Formula	System	Method	Remark	Result
Si(100)-(2×1), with one H on each dimer atom, carrying the product of RuO4 → RuO3* + O* (with further changes of bonds, opening one of the surface's Si-Si bonds, with one of its O inserted into a bond of the surface)	H2 adsorbed, surface cell area 1.18 nm², p = 10 Pa	transition-state theory on optB88-vdW//r2SCAN+rVV10	not checked against measurements; the precursor's own reaction is doubtful; the reference surface relaxed to a lower form	log10 of the equilibrium site occupancy (fraction of sites) by the intact molecule at 250 °C, neglecting reactions -7.3
Mo(110) (clean surface)	reaction Al(iBu)3 → C12H26Al* + H* (by C-H scission; Al(iBu)3 = triisobutylaluminium) at a full inhibitor layer of butanethiol (bound by BuSH → C4H9S* + ½ H2; 5.9 per nm²), supercell area of 1.54 nm²	optB88-vdW//r2SCAN+rVV10	not checked against measurements; from a constrained structure, not a true saddle; the inhibitors move aside, over an unknown barrier	E_TS relative to the separated reactants 2.85 eV; activation barrier from the adsorbed state 3.80 eV; inhibitor-induced shift in transition-state energy (inhibited minus uninhibited surface, each at its best site) 4.91 eV
Cu(111) (clean surface)	reaction [C7H5O2]* + HfCl4 → Cl* + [C7H5O2]HfCl3* at a full inhibitor layer of benzoic acid (bound by PhCOOH → C7H5O2* + ½ H2; 5.4 per nm²), surface cell area 1.48 nm², p = 10 Pa	transition-state theory on rev-vdW-DF2//r2SCAN+rVV10	not checked against measurements; a chelated product may be lower; an inhibitor lifts off the surface, over an unknown barrier; from a constrained structure, not a true saddle; includes a rearrangement of the surface; the top may be a constrained point on the way into the layer; with estimated vibrations	log10(net TOF / s⁻¹) at 150 °C, without competing reactions -17.8; log10(net TOF / s⁻¹) at 250 °C, without competing reactions -14.1; log10(net TOF / s⁻¹) at 350 °C, without competing reactions -11.6
bare Ru(0001)	reaction Ru(acac)2(CO)2 → Ru(acac)(CO)2* + acac* (Ru(acac)2(CO)2 = bis(acetylacetonato)dicarbonylruthenium) at a full inhibitor layer of acetic acid (bound by AcOH → C2H3O2* + ½ H2; 7.6 per nm²), less one molecule per cell,, 1.57 nm² cell	rev-vdW-DF2//r2SCAN+rVV10	not checked against measurements; a surface atom is drawn up, over an unknown barrier; from a constrained structure, not a true saddle; its electronic state is in doubt	E_TS relative to the separated reactants 5.28 eV; activation barrier from the adsorbed state 6.04 eV; inhibitor-induced shift in transition-state energy (inhibited minus uninhibited surface, each at its best site) 8.01 eV